{"compound": "CCHCH2CCCH2CH2CHO adsorbed on Ir(211)", "method": "rev-vdW-DF2", "shortest bond from adsorbate C to surface Ir [Å]": 2.00, "shortest bond from adsorbate O to surface Ir [Å]": 1.95, "longest C-C bond length within the adsorbate [Å]": 1.54, "C-O bond length within the adsorbate [Å]": 1.40}